Computed values

With DFT-r2SCAN, we obtain for Ra₂LaPaO₆ [Fm3̄m] an energy separation between the two highest valence bands of 0.00 eV.